DFT results

- clean Ni(111) slab, etch step CCl4(g) → CCl3 (on 3 Ni) + Cl (on 3 Ni), where the CCl3 is held only through its Cl, with no bond from its C to the surface (CCl4 breaking its C-Cl bond), lateral cell area of 0.83 nm²: RPBE//r2SCAN+rVV10 (remark: not checked against measurements) pre-reaction adsorption energy, negative for a bound state 0.72 eV
- zero-bias MIM junction of FE ZrO2(001) (Pca2_1) with Mo(110) on both sides, 8 cation planes thick, bcc Mo strained to fit the film, abrupt single-domain model, polarization counted from cubic fluorite, with 1/2 N added for each outermost cation at its top interface, polarized toward the top interface, at the interface that the polarization points away from: r2SCAN+rVV10 (remark: not checked against measurements) number of contacts per unit area between film O and electrode Mo atoms 18.8 per nm², shortest contact distance between film O and electrode Mo atoms 2.07 angstrom, mean contact distance d(O_film–Mo_electrode) 2.18 angstrom, number of contacts per unit area between film Zr and electrode Mo atoms 27.5 per nm², shortest contact distance between film Zr and electrode Mo atoms 2.92 angstrom, mean contact distance d(Zr_film–Mo_electrode) 3.43 angstrom
- alpha-gallium mononitride, Be(Ga)-In(Ga), charge state -1: r2SCAN Bader charge on a single N atom at 3.5 Å from the defect centre -1.61 e, Bader charge on a single N atom at 3.6 Å from the defect centre -1.61 e, mean Bader charge on 4 Ga atoms at 4.1 Å from the defect centre 1.60 e, Bader charge on a single Ga atom at 4.7 Å from the defect centre 1.60 e
- scission of Si3H8* into SiH3SiH2SiH2* and H* on Si-terminated MnP-type RhSi(011) (cell axes ordered b < a < c): harmonic transition-state theory on RPBE//rev-vdW-DF2 (remark: it probably has a faster way to split; the reactant is unbound in this method, so this means little) log10 k_f(200 °C) in s⁻¹ 12.8, log10 k_f(300 °C) in s⁻¹ 12.8, log10 k_f(400 °C) in s⁻¹ 12.9
- sinoite (disilicon dinitride oxide), vanadium replacing Si, spin-polarized, total moment 1 μB at charge state 0 and 2 μB at charge state -1: r2SCAN + one-dimensional multiphonon theory with HSE06 coupling (remark: other routes probably dominate; such values missed their lab check badly, and real capture can be far faster) direct multiphonon-emission cross section for conduction-band electron capture at 300 K, q = 0 1.8e-21 cm², hole capture cross section by direct multiphonon emission at 300 K for the defect in charge state -1 2.8e-21 cm²
- grain boundary diffusion of Au along the Σ5 (310)[001] symmetric tilt grain boundary in fcc Rh: PBEsol (remark: the same calculation in r2SCAN missed its lab check) segregation energy relative to the most stable site in bulk Rh (negative = favourable) -0.64 eV
- H-terminated Si(100)-(2×1) (one H per dimer atom), band of the Si-Cl stretch of Cl bonded to Si (one mode per cell) at the reacting site after the step Si-H* + HfCl4 → Si-Cl* + HfHCl3, lateral cell size 1.2 nm²: PBEsol (remark: not checked against measurements; the product may have lower forms) IR intensity per cell with the field normal to the surface 24 km/mol
- t-phase HfO2 (P42/nmc) with 3.12% Be (cation-site basis) and 1.56% compensating O vacancies (O-site basis), in-plane cell vectors of the polar phase's (111) plane scaled by -2% biaxial strain, own orientation of lowest energy, one special quasi-random Hf31BeO63 cell: r2SCAN (remark: not checked against measurements; the tetragonal cell is distorted, and is tetragonal only on average) ε_∞ (mean) 4.65
- isolated zirconium adatom on an unsupported 2H-MoSe2 monolayer: dielectric-dependent range-separated hybrid r2SCAN (remark: such values missed their lab check) E(2+/+) - E_VBM 0.52 eV, E_CBM - E(2+/+) 1.92 eV, absolute (+2/+1) transition level (vacuum level = 0) -5.47 eV
- the reaction SiH2F* → SiHF* + H* on Si-terminated HfSi(210) (axes b < c < a): optB88-vdW//rev-vdW-DF2 (remark: not checked against measurements) ΔE_rxn (species adsorbed separately) 0.07 eV
- single Pb atom on freestanding 1T-HfSe2 monolayer with one Se vacancy in the top Se layer: HSE06+rVV10 on r2SCAN+rVV10 geometries (remark: the same calculation in r2SCAN+rVV10 missed its lab check; may not be converged) E_TS − E_free atom for penetration through the sheet 0.77 eV, transition-state energy of through-layer migration, adatom on the pristine layer as reference 2.67 eV
- hydroxylated α-Al2O3(0001), with 15.3 bridging OH per nm², band of the rock of CH3 bonded to Al (mixed with the antisymmetric Al-O stretch of O bonded to three Al; bend of OH bonded to two Al; the highest in wavenumber of 3 such; one mode per cell) at the reacting site after the step O-SiMe3* + Al2Me6 → O-Al2Me5* + SiMe4 (earlier: SiMe3(NMe2) binds at O-H and loses NMe2 as HNMe2), 1.4 nm² cell: rev-vdW-DF2 (remark: not checked against measurements; the product may have lower forms) IR intensity per cell with the field normal to the surface 64 km/mol
- pristine (10-10)-oriented slab of wurtzite-phase ZnO, W atom (in F5W; bonded to 5 F, and to O of the surface) of the adsorbed product of the step WF6 → WF5* + F*, coverage = 0.75/nm2: HSE06 ΔSCF on r2SCAN+rVV10 geometries (remark: not checked against measurements; the product may have lower forms; less sure, as electrons probably drifted into a level that the hole pulls down; less sure for a transition metal in a compound) W 4f7/2 chemical shift referenced to the tungsten atom bonded to 6 F in the free WF6 molecule -3.73 eV
- adsorbate-free Al(111) surface, ordered monolayer of the carboxylic acid C19H38O2 (R-COOH → RCOO* + ½ H2, R = octadecyl): rev-vdW-DF2 (remark: this kind of calculation missed its lab check) SAM packing density with the lowest energy per adsorbate (3.63 vs 4.15 vs 4.84) 4.15 molecules/nm²
- perovskite BaTiO3 with 2 Ca for Ba and 2 Zr for Ti in 8 formula units, one quasi-random cell, stress-free, space group Cm: HSE06 on r2SCAN+rVV10 geometries (remark: not checked against measurements; its symmetry isn't settled) calculated electronic band gap 3.96 eV
- Cr/Re(0001) (single adatom): transition-state theory on r2SCAN+rVV10 (remark: this method missed its lab check on barriers; functionals disagree on its spin; only a scale, as the barrier is under 3 kT) k_hop per path along the easiest direction (T = 100 °C) 9.8e+10 s⁻¹, k_hop per path along the easiest direction (T = 250 °C) 2.3e+11 s⁻¹, k_hop per path along the easiest direction (T = 400 °C) 3.6e+11 s⁻¹
- gaseous MnCp(CO)2(NCMe), name: (acetonitrile)dicarbonyl(cyclopentadienyl)manganese: B2GP-PLYP-D3(BJ)//ωB97X-D3(BJ) (remark: not checked against measurements; spin-contaminated) negative-ion vertical detachment energy (ion made up of loosely held fragments) 1.75 eV
- C on S's site beside C on S's site in the same plane in free-standing monolayer 2H-MoS2: dielectric-dependent range-separated hybrid r2SCAN (remark: such values missed their lab check) E_CBM - E(-/2-) -0.02 eV
- V_Si near the fully strained Si0.75Ge0.25/Si(001) heterointerface, z = 3.4 Å into Si0.75Ge0.25, with z = 0 at interface 1: TASK (remark: one site in one model; one charge is only metastable; a nearby site is lower; a lower state of another sort isn't counted; the same calculation in HSE06 missed its lab check) energy of the +1/0 transition level relative to the valence-band edge of Si0.75Ge0.25 -0.32 eV, energy of the -1/-2 transition level relative to the valence-band edge of Si0.75Ge0.25 -0.09 eV
- amorphous In-Zn mixed oxide with a molar In-to-Zn ratio of 2:1, O atom (of a hydroxyl; neighbours In at 2.13 Å (which has 6 O), In at 2.16 Å (6 O); H at 0.992 Å; 0.99 Å from the defect) at interstitial H (charge +1; as a hydroxyl; nearest metals In at 2.6 Å, In at 2.7 Å, In at 3.0 Å, In at 3.1 Å and In at 3.1 Å): LAK on r2SCAN geometries (remark: such values missed their lab check; a learned potential made the glass; includes a lasting rearrangement of the glass; the sign means little, as η is near 1) ¹⁷O C_Q -5.03 MHz, quadrupole asymmetry parameter η 0.82
- bare siloxane-reconstructed α-quartz SiO2(0001), etch step (*O)2SiF2 + HCl(g) → (*O)SiClF2 + *OH (HCl breaking the Si-O back bond; once the site has reacted with 2 HF), periodic slab with a lateral area of 1.44 nm²: HSE06-D3(BJ)//r2SCAN+rVV10 with a ωB97M-V cluster correction (remark: not checked against measurements) pre-reaction adsorption energy (negative = favorable) -0.24 eV, ΔE_rxn from isolated reactants to product 0.26 eV
- SiOCN glass (H atomic fraction 11%, model stoichiometry Si40O40N18C10H14), reaction Si-O + HBr → Si-Br + H-O of one molecule with one Si-O bond, at a representative 1.61 Å Si–O bond, attacked Si coordinated by 2 O, 1 N and 1 C, leaving O by 2 Si, Si–O–Si angle 152°: rev-vdW-DF2 on r2SCAN+rVV10 geometries (remark: barely checked against measurements; the glass is a bond-switching model; probably about 0.2 eV too low, to judge by coupled cluster on molecules; the attacked bond doesn't fully break) transition-state energy relative to the gas-phase molecule and pristine glass 1.82 eV, E_TS − E(lowest state of the molecule beside the bond) 2.33 eV
- diffusion of the Cu vacancy along the coincidence interface of Al-terminated θ-CuAl2(001) with Ti(0001), 3:15 coincidence cell, rotation angle 15°, Ti strained by 0.1% and -3.6%: r2SCAN (remark: this method missed its lab check; an idealized interface; metastable, as the host can rebuild around the defect; the host has moments that may be an artifact; not relaxed in its magnetic state; the interface was relaxed in a higher electronic state) segregation energy relative to the same defect in bulk CuAl2 (negative = favourable) -0.45 eV
- HCHO adsorbed on η2-CuAl(001) terminated by Al and Cu (axes b < c < a): rev-vdW-DF2 (remark: this method missed its lab check on binding energies) Gibbs adsorption energy within the harmonic approximation at 200 °C and 10 Pa -0.90 eV, Gibbs adsorption energy within the harmonic approximation at 300 °C and 10 Pa -0.65 eV, Gibbs adsorption energy within the harmonic approximation at 400 °C and 10 Pa -0.40 eV
- aminated (001) surface of monoclinic HfO2 with 3.8 bridging NH2 and 3.8 bridging OH groups per nm², surface Hf atom (bonded to 5 O and N, and to Cl of the adsorbate; 1.3 Å below the adsorbate-free surface's top heavy atom) beside intact adsorbed Cl2, coverage = 0.95/nm2: HSE06 ΔSCF on r2SCAN+rVV10 geometries (remark: its lab check passed, but had no case like this; the surface is metastable, as it has a lower form; its calibration, in a metal, may not carry over; at best metastable, as a reacted form is lower; a bond of the surface opens; less sure for a transition metal in a compound) Hf 4f7/2 binding energy (referenced to the vacuum level of the adsorbate-free surface, calibrated to one measured line) 20.64 eV
- zirconium disilicide (#63), Cl diffusing interstitially, at the energy minimum Cl displaces one Si atom and sits on its lattice site: RPBE on rescaled r2SCAN geometries (remark: not checked against measurements; reaching this path from the most stable site may cost more) migration energy E_m within the (010) plane excluding ZPE 1.17 eV, migration energy E_m within the (010) plane including r2SCAN ZPE 1.16 eV
- the product complex of the gas-phase abstraction Ru(Me-amd)2(CO)2 + OH → Ru(CH3NC(CH3)NCH2)(Me-amd)(CO)2 + H2O, doublet; Me-amd: N,N'-dimethylacetamidinate: ωB97X-D3(BJ) molar entropy at 298 K and 1 bar referenced to the isolated reactants -141.2 J/(mol K), Σq_Hirshfeld (atoms of reactant 1) 0.22 e, integrated spin density on the atoms of reactant 1 0.97
- α-gallium sesquioxide (#167), Sr(Ga): HSE06 shortest Sr–O bond length, q = +3 2.27 angstrom, Sr off-site displacement, q = +3 0.68 angstrom, shortest Sr–O bond length, q = +1 2.24 angstrom, Sr off-site displacement, q = +1 0.55 angstrom, shortest Sr–O bond length, q = -1 2.20 angstrom, Sr off-site displacement, q = -1 0.40 angstrom
- reaction OH* → H* + O* on Ru/Si-terminated CsCl-type RuSi(110) precovered with 12.3 Si per nm², simulation cell of 0.97 nm² in the surface plane: harmonic transition-state theory on optB88-vdW//rev-vdW-DF2 (remark: the same calculation in rev-vdW-DF2 missed its lab check on clean surfaces' barriers) log10 k_f(200 °C) in s⁻¹ 6.9, log10 k_f(300 °C) in s⁻¹ 7.9, log10 k_f(400 °C) in s⁻¹ 8.6, 300 °C reverse rate constant per site at unit coverages, log10(k/s⁻¹) -3.8
- NH/Mo(321) with 14.4 NH nm⁻² preadsorbed, simulation cell of 1.11 nm² in the surface plane: optB88-vdW//rev-vdW-DF2 (remark: the same calculation in rev-vdW-DF2 missed its lab check on clean surfaces; the search may have missed a lower arrangement of the layer) formation energy ΔE_f with respect to gaseous NH3 and H2 -0.46 eV, change in adsorbate binding energy from the clean surface (positive = weakened, negative = strengthened) 0.91 eV
- pristine monoclinic ZrO2(-111), C atom (in C3H10NSi; bonded to 3 H and Si; one of 3 alike) of reacted SiMe3(NHSiMe3) (split into C3H9Si (on O) and C3H10NSi (on Zr)), coverage = 0.75/nm2: HSE06 ΔSCF on r2SCAN+rVV10 geometries (remark: not checked against measurements; other products may be lower) core-level C 1s binding-energy shift (relative to C bonded to 3 H and Si in gaseous SiMe3(NHSiMe3)) -0.45 eV
- HfSiO4 (I41/amd), Ti on Hf's site next to a vacancy of O, charge +1, spin 1/2, about Cs symmetry, nucleus: Hf with 8 O at 2.11 to 2.27 Å, 3.62 Å from the atom with the most spin: PBEsol on HSE06 geometries Voronoi spin population of the atom 0.003 electrons